Within GGA-PBEsol, K2SrSnBr6 [R3] is found to have an elastic stiffness constant C13 of 15.77 GPa, an elastic stiffness constant C33 of 20.09 GPa, an elastic stiffness constant C44 of 7.55 GPa and a ν (Hill average) of 0.366.
trigonal CoNiCu6 [P3m1, No. 156] was studied in GGA-PBEsol, where its elastic stiffness constant C13 equals 107.0 GPa, its elastic stiffness constant C33 equals 319.1 GPa, its elastic stiffness constant C44 equals 52.48 GPa, its highest spin moment of any atom equals 1.578 μB, its ν (Hill average) equals 0.339 and its polycrystalline longitudinal sound velocity equals 5.378 km s⁻¹.
Within HISS, rhombohedral Ca2BiSbO6 [R-3, No. 148] is found to have an elastic stiffness constant C13 of 83.07 GPa, an elastic stiffness constant C33 of 202.8 GPa, an elastic stiffness constant C44 of 67.55 GPa and a ν (Hill average) of 0.289.
Within optB88-vdW, tetragonal ordered AuBr0.5I0.5 [P42cm, No. 101] is found to have an elastic stiffness constant C13 of 14.19 GPa, an elastic stiffness constant C33 of 26.82 GPa, an elastic stiffness constant C44 of 4.94 GPa and a ν (Hill average) of 0.359.
trigonal Mg2Al2S3Te2 [P-3m1, No. 164] was studied in rVV10, where its elastic stiffness constant C13 equals 14.22 GPa, its elastic stiffness constant C33 equals 57.92 GPa, its elastic stiffness constant C44 equals 12.78 GPa and its ν (Hill average) equals 0.271.
trigonal CoAg2Cu3 [P-3m1, No. 164] was studied in GGA-PBEsol, where its elastic stiffness constant C13 equals 96.34 GPa, its elastic stiffness constant C33 equals 248.1 GPa, its elastic stiffness constant C44 equals 43.15 GPa, its highest spin moment of any atom equals 1.641 μB, its ν (Hill average) equals 0.343 and its polycrystalline longitudinal sound velocity equals 4.791 km s⁻¹.
tetragonal TiRhPtAu [I-4m2, No. 119] was studied in GGA-PBEsol, where its elastic stiffness constant C13 equals 192.7 GPa, its elastic stiffness constant C33 equals 333.7 GPa, its elastic stiffness constant C44 equals 126.7 GPa, its ν (Hill average) equals 0.330, its polycrystalline longitudinal sound velocity equals 4.831 km s⁻¹ and its v_t (polycrystal) equals 2.433 km s⁻¹.
Within rVV10, rhombohedral ThOHCl [R-3m, No. 166] is found to have an elastic stiffness constant C13 of 15.98 GPa, an elastic stiffness constant C33 of 48.00 GPa, an elastic stiffness constant C44 of 13.26 GPa and a ν (Hill average) of 0.247.
hexagonal MnIr3 [P63/mmc, No. 194] was studied in r²SCAN (remark: not the ground state), where its elastic stiffness constant C13 equals 173.3 GPa, its elastic stiffness constant C33 equals 476.8 GPa, its elastic stiffness constant C44 equals 94.78 GPa, its highest spin moment of any atom equals 3.376 μB, its ν (Hill average) equals 0.293 and its polycrystalline longitudinal sound velocity equals 4.695 km s⁻¹.
tetragonal Fe7Si [I4/mmm, No. 139] was studied in GGA-PBEsol, where its elastic stiffness constant C13 equals 175.3 GPa, its elastic stiffness constant C33 equals 312.7 GPa, its elastic stiffness constant C44 equals 158.9 GPa, its highest spin moment of any atom equals 2.290 μB, its ν (Hill average) equals 0.286 and its polycrystalline longitudinal sound velocity equals 6.616 km s⁻¹.
MoGeO4 [I41md] was studied in GGA-PBEsol, where its elastic stiffness constant C13 equals 151.5 GPa, its elastic stiffness constant C33 equals 518.2 GPa, its elastic stiffness constant C44 equals 117.5 GPa, its ν (Hill average) equals 0.289, its polycrystalline longitudinal sound velocity equals 7.758 km s⁻¹ and its v_t (polycrystal) equals 4.224 km s⁻¹.
trigonal ordered BeHg0.5Zn0.5Te2 [P3m1, No. 156] was studied in GGA-PBEsol, where its elastic stiffness constant C13 equals 29.42 GPa, its elastic stiffness constant C33 equals 117.4 GPa, its elastic stiffness constant C44 equals 19.63 GPa, its ν (Hill average) equals 0.293, its polycrystalline longitudinal sound velocity equals 3.651 km s⁻¹ and its v_t (polycrystal) equals 1.975 km s⁻¹.
tetragonal Cs2AgCuBr6 [I4/mmm, No. 139] was studied in GGA-PBEsol, where its elastic stiffness constant C13 equals 4.64 GPa, its elastic stiffness constant C33 equals 21.22 GPa, its elastic stiffness constant C44 equals 8.24 GPa and its ν (Hill average) equals 0.268.
Within GGA-PBEsol, tetragonal RhNi4Cu4 [I4/mmm, No. 139] is found to have an elastic stiffness constant C13 of 176.7 GPa, an elastic stiffness constant C33 of 263.0 GPa, an elastic stiffness constant C44 of 119.0 GPa, a highest spin moment of any atom of 0.132 μB, a ν (Hill average) of 0.331 and a polycrystalline longitudinal sound velocity of 5.636 km s⁻¹.
Within Hartree-Fock, RbNaMg2P2 [P4mm] is found to have an elastic stiffness constant C13 of 10.53 GPa, an elastic stiffness constant C33 of 25.53 GPa, an elastic stiffness constant C44 of 9.17 GPa and a ν (Hill average) of 0.214.
Hf2FePtSb2 [I-42d] was studied in GGA-PBEsol, where its elastic stiffness constant C13 equals 101.4 GPa, its elastic stiffness constant C33 equals 259.1 GPa, its elastic stiffness constant C44 equals 74.13 GPa, its ν (Hill average) equals 0.293, its polycrystalline longitudinal sound velocity equals 4.579 km s⁻¹ and its v_t (polycrystal) equals 2.477 km s⁻¹.
Within GGA-PBEsol, trigonal NaLi2AcP2 [P-3m1, No. 164] is found to have an elastic stiffness constant C13 of 25.92 GPa, an elastic stiffness constant C33 of 94.90 GPa, an elastic stiffness constant C44 of 46.51 GPa and a ν (Hill average) of 0.184.
tetragonal TaTi2O6 [P42/mnm, No. 136] was studied in GGA-PBEsol, where its elastic stiffness constant C13 equals 154.5 GPa, its elastic stiffness constant C33 equals 417.1 GPa, its elastic stiffness constant C44 equals 105.2 GPa, its highest spin moment of any atom equals 0.269 μB and its ν (Hill average) equals 0.301.
Within GGA-PBEsol, tetragonal Fe6Co2Pd3Ni [P4mm, No. 99] is found to have an elastic stiffness constant C13 of 174.9 GPa, an elastic stiffness constant C33 of 282.2 GPa, an elastic stiffness constant C44 of 122.8 GPa, a highest spin moment of any atom of 2.969 μB and a ν (Hill average) of 0.310.
Within GGA-PBEsol, tetragonal Co2PtNi2 [I4/mmm, No. 139] is found to have an elastic stiffness constant C13 of 196.6 GPa, an elastic stiffness constant C33 of 305.7 GPa, an elastic stiffness constant C44 of 145.7 GPa, a highest spin moment of any atom of 1.748 μB, a ν (Hill average) of 0.304 and a polycrystalline longitudinal sound velocity of 5.590 km s⁻¹.
Within rVV10, ZrSHBr [R3m] is found to have an elastic stiffness constant C13 of 10.32 GPa, an elastic stiffness constant C33 of 49.12 GPa, an elastic stiffness constant C44 of 8.48 GPa and a ν (Hill average) of 0.269.
tetragonal MgAc2O4 [I4/mmm, No. 139] was studied in GGA-PBEsol, where its elastic stiffness constant C13 equals 95.89 GPa, its elastic stiffness constant C33 equals 251.6 GPa, its elastic stiffness constant C44 equals 77.06 GPa, its ν (Hill average) equals 0.263, its polycrystalline longitudinal sound velocity equals 5.258 km s⁻¹ and its v_t (polycrystal) equals 2.980 km s⁻¹.
tetragonal TaCu2Al [P4mm, No. 99] was studied in GGA-PBEsol, where its elastic stiffness constant C13 equals 144.8 GPa, its elastic stiffness constant C33 equals 185.0 GPa, its elastic stiffness constant C44 equals 122.2 GPa, its ν (Hill average) equals 0.312, its polycrystalline longitudinal sound velocity equals 5.076 km s⁻¹ and its v_t (polycrystal) equals 2.656 km s⁻¹.
tetragonal Zn3Se2Te [I-4m2, No. 119] was studied in GGA-PBEsol, where its elastic stiffness constant C13 equals 47.88 GPa, its elastic stiffness constant C33 equals 80.61 GPa, its elastic stiffness constant C44 equals 35.99 GPa, its ν (Hill average) equals 0.304, its polycrystalline longitudinal sound velocity equals 4.150 km s⁻¹ and its v_t (polycrystal) equals 2.204 km s⁻¹.
tetragonal MnCo5Ga4 [P4/mmm, No. 123] was studied in GGA-PBEsol, where its elastic stiffness constant C13 equals 174.0 GPa, its elastic stiffness constant C33 equals 261.4 GPa, its elastic stiffness constant C44 equals 128.3 GPa, its highest spin moment of any atom equals 2.783 μB, its ν (Hill average) equals 0.313 and its polycrystalline longitudinal sound velocity equals 5.867 km s⁻¹.
Within GGA-PBEsol, tetragonal AlZrTaO6 [P42nm, No. 102] is found to have an elastic stiffness constant C13 of 146.0 GPa, an elastic stiffness constant C33 of 475.6 GPa, an elastic stiffness constant C44 of 108.6 GPa, a ν (Hill average) of 0.285, a polycrystalline longitudinal sound velocity of 7.468 km s⁻¹ and a v_t (polycrystal) of 4.095 km s⁻¹.
tetragonal Ta2MoCo [P4/mmm, No. 123] was studied in GGA-PBEsol, where its elastic stiffness constant C13 equals 153.1 GPa, its elastic stiffness constant C33 equals 410.2 GPa, its elastic stiffness constant C44 equals 59.71 GPa, its ν (Hill average) equals 0.353, its polycrystalline longitudinal sound velocity equals 4.950 km s⁻¹ and its v_t (polycrystal) equals 2.357 km s⁻¹.
trigonal Co5Ag2Cu [P3m1, No. 156] was studied in GGA-PBEsol, where its elastic stiffness constant C13 equals 101.7 GPa, its elastic stiffness constant C33 equals 300.6 GPa, its elastic stiffness constant C44 equals 51.54 GPa, its highest spin moment of any atom equals 1.748 μB and its ν (Hill average) equals 0.335.
Within GGA-PBEsol, trigonal FeCo3Ni8 [P-31m, No. 162] is found to have an elastic stiffness constant C13 of 128.8 GPa, an elastic stiffness constant C33 of 435.1 GPa, an elastic stiffness constant C44 of 91.99 GPa, a highest spin moment of any atom of 2.724 μB, a ν (Hill average) of 0.297 and a polycrystalline longitudinal sound velocity of 6.370 km s⁻¹.
Within GGA-PBEsol, tetragonal B4CO4 [I-4, No. 82] is found to have an elastic stiffness constant C13 of 139.7 GPa, an elastic stiffness constant C33 of 461.2 GPa, an elastic stiffness constant C44 of 278.8 GPa, a ν (Hill average) of 0.166, a polycrystalline longitudinal sound velocity of 12.94 km s⁻¹ and a v_t (polycrystal) of 8.192 km s⁻¹.
Within GGA-PBEsol, tetragonal HfNi2Cu [I4/mmm, No. 139] is found to have an elastic stiffness constant C13 of 145.3 GPa, an elastic stiffness constant C33 of 267.5 GPa, an elastic stiffness constant C44 of 94.65 GPa, a ν (Hill average) of 0.319, a polycrystalline longitudinal sound velocity of 4.973 km s⁻¹ and a v_t (polycrystal) of 2.566 km s⁻¹.
tetragonal ScZrRuGa [P4mm, No. 99] was studied in GGA-PBEsol, where its elastic stiffness constant C13 equals 107.7 GPa, its elastic stiffness constant C33 equals 147.1 GPa, its elastic stiffness constant C44 equals 76.19 GPa, its ν (Hill average) equals 0.300, its polycrystalline longitudinal sound velocity equals 5.340 km s⁻¹ and its v_t (polycrystal) equals 2.852 km s⁻¹.